compound; space group; system; method; remark; result
the aqueous cleavage of the Si-O bond of Si(OH)3-OTi(OH)3 (a cluster model of a silicate of Ti) by water (helped by H3PO4); -; 3 further explicit waters, etchant at 1 mol/L, associative path; ωB97M-V/SMD//B3LYP-D4; "this method missed its lab check; the metal has fewer neighbors than in many solids, so may react far more easily than its film; the metal may hold too few waters; forms with a further bridge, which can be much lower, were left out"; log10(k_Eyring/s⁻¹) per bond at 25 °C with 1 mol/L etchant -1.5
monoclinic HfO2; P21/c; Ta on Hf's site next to interstitial N, in its lowest form at each charge; DD-r2SCAN; not checked against measurements; "lowest eigenvalue of the elastic dipole tensor in charge state 0 (positive for lattice expansion) -3.4 eV; intermediate eigenvalue of the elastic dipole tensor in charge state 0 (positive for lattice expansion) 4.0 eV; largest principal value of the elastic dipole tensor in charge state 0 (positive for lattice expansion) 10.0 eV"
Rh at the Σ19 (116)[1-10] symmetric tilt grain boundary in bcc Mo; -; most stable site, one solute atom per 0.61 nm²; r²SCAN; -; "distance from the Rh solute to the nearest Mo atom 2.41 Å; net atomic charge of the Rh solute (Bader) -0.94 e; volume of the Voronoi polyhedron around the Rh solute 15.9 Å3"
indium phosphide (InP); -; N in an interstitial position; HSE06; "a lower state may be missing; a charge may not be stable; this method missed its lab check"; "(+/2+) double donor level above the valence band 0.15 eV; (+/2+) double donor level below the conduction band 1.26 eV"
gallium nitride (GaN); -; complex formed by an As dopant on a N site and H in an interstitial position, charge 0, spin 1/2, about Cs symmetry, nucleus: N with 1 H at 1.06 Å and 3 Ga at 1.90 Å, 2.87 Å from the atom with the most spin; PBEsol on HSE06 geometries; this charge is never the stable one; "¹⁴N isotropic hyperfine coupling constant 50.6 MHz; ¹⁴N dipolar HFCC A_dip (A∥ = A_iso + 2A_dip) 7.16 MHz; ¹⁴N quadrupole coupling constant e²qQ/h 0.87 MHz; spin density integrated over the atom's Voronoi cell 0.124 electrons"
low-cristobalite SiO2(101) (single-silanol coverage: 4.9 nm⁻²); -; "band of the O-H stretch of weakly hydrogen-bonded OH bonded to Si (the higher in wavenumber of 2 such; one mode per cell) at the reacting site before the step O-HfI3* + NH3 → O-HfI2(NH2)* + HI (earlier: HfI4 binds at O-H and loses I as HI), A_cell = 1.6 nm²"; PBEsol; "not checked against measurements; rough, from few k-points"; in-plane IR intensity per cell (x + y) 450 km/mol
reaction of Ru(CH3O)F4 with CH3OH to form Ru(CH3O)2F3 and HF in the gas phase; -; -; collision-limit rate theory on PW6B95-D3(BJ)//ωB97X-D3(BJ); "the same calculation in ωB97M-V missed its lab check on rates; no saddle was found, and the real rate may be far lower; a ground state's spin is unsure; needs a change of spin, so may be far slower"; "log10 of an upper bound on the rate constant in cm³ molecule⁻¹ s⁻¹ (100 °C, quartet path, high-pressure limit) -9.4; log10 of an upper bound on the rate constant in cm³ molecule⁻¹ s⁻¹ (200 °C, quartet path, high-pressure limit) -9.4; log10 of an upper bound on the rate constant in cm³ molecule⁻¹ s⁻¹ (300 °C, quartet path, high-pressure limit) -9.4; log10 of an upper bound on the rate constant in cm³ molecule⁻¹ s⁻¹ (400 °C, quartet path, high-pressure limit) -9.5"
InSb (F-43m) with B on 3.12% of the In sites (4.5×10²⁰ cm⁻³); -; periodic array of neutral dopants, at the undoped r2SCAN+rVV10 lattice, no spin-orbit coupling; LAK on r2SCAN geometries; not checked against measurements; "calculated bandgap of the undoped material 0.346 eV; calculated energy gap between the highest occupied and lowest unoccupied bands of the doped cell on the k-point mesh 0.172 eV"
ordered Hf0.5Zr0.5O2; Pc; complex formed by a Sr dopant on a Hf site and a W dopant on a Hf site, chemically ordered alloy, most stable configuration at every charge state; HSE06; "the supercell may bias an open shell's anisotropy; its two charges lie on unlike sites or axes; not checked against measurements"; "ε(-1/-2) − E_VBM at ΔV/V = -1.5% (hydrostatic) 3.987 eV; ε(-1/-2) − E_VBM at ΔV/V = +1.5% (hydrostatic) 3.889 eV; CTL (-1/-2) referenced to the valence band edge, -2% in-plane biaxial strain on (001) 4.028 eV; Fermi level above E_V at which the stable charge state changes between -1 and -2, at -1% strain under uniaxial stress along [100] 3.926 eV; Fermi level above E_V at which the stable charge state changes between -1 and -2, at +1% strain under uniaxial stress along [100] 3.937 eV"
gas-phase ligand exchange between MoHCl3 and BH3 to form MoH2Cl2 and BH2Cl; -; -; collision-limit rate theory on ωB97M-V//ωB97X-D3(BJ); "not checked against measurements; no saddle was found, and the real rate may be far lower"; "upper bound on log₁₀(k_∞/k_coll) at 100 °C -4.4; upper bound on log₁₀(k_∞/k_coll) at 200 °C -3.2; upper bound on log₁₀(k_∞/k_coll) at 300 °C -2.5; upper bound on log₁₀(k_∞/k_coll) at 400 °C -2.0"
dissociation of adsorbed AlI3 into adsorbed AlI2 and I on Al/Rh-terminated RhAl(110) with 5.9 preadsorbed Cl atoms per nm²; -; lateral cell area: 1.01 nm²; rev-vdW-DF2; "this method missed its lab check on clean surfaces' barriers; the saddle has no imaginary mode on a rigid slab"; TS energy vs. gas-phase reactant -1.66 eV
molybdenum monocarbide (MoC); P-6m2; germanium impurity atoms dissolved, chemical-potential range limited by precipitation of the pure elements or by vacancies forming spontaneously, without other compounds as competing phases; r²SCAN; not checked against measurements; "equilibrium E_a for interstitial diffusion from the ground-state site, Mo-rich 5.32 eV; equilibrium E_a for interstitial diffusion from the ground-state site, C-rich 4.89 eV"
O vacancy with added F near the amorphous La2O3/amorphous SiO2 interface; -; 2.4 Å deep in a-La2O3, measured from interface 1; HSE06; "one site in one model; shallow levels aren't counted; includes a wider rearrangement of the stack"; "stable charge state q at E_F = E_V (amorphous La2O3) 1 e; stable charge state at the CBM of amorphous La2O3 -1 e"
Si(100)-p(2×2) (clean, buckled dimers); -; "band of the rock of CH3 bonded to C (mixed with the rock of CH3 bonded to N; rock of CH2 bonded to C and N; the higher in wavenumber of 2 such; one mode per cell) at the reacting site after the step Hf(NEtMe)4 → Hf(NEtMe)3* + NEtMe*, A_cell = 1.2 nm²"; rev-vdW-DF2; the product may have lower forms; harmonic normal-mode frequency 1191 cm⁻¹
BN; F-43m; Zn on B's site, charge 0, spin 1/2, about C3v symmetry, nucleus: Zn with 4 N at 1.80 to 1.86 Å, part of the defect, 1.86 Å from the atom with the most spin; HSE06; -; "⁶⁷Zn electric quadrupole coupling e²qQ/h 57.7 MHz; asymmetry parameter η 0.00; spin density integrated over the atom's Voronoi cell 0.092 electrons; s-orbital spin population in the atom's PAW sphere -0.010 electrons; N_p↑ − N_p↓ in the atom's PAW sphere 0.050 electrons; N_d↑ − N_d↓ in the atom's PAW sphere 0.074 electrons"
amorphous In-Zn mixed oxide with a molar In-to-Zn ratio of 2:1; -; In atom (bonded to 5 O at 2.09 to 2.25 Å), non-defective cell, melt-quench realization 6; HSE06 on r2SCAN geometries; "such values missed their lab check, which had only other elements; a learned potential made the glass"; ¹¹⁵In NMR quadrupolar coupling parameter C_Q -230 MHz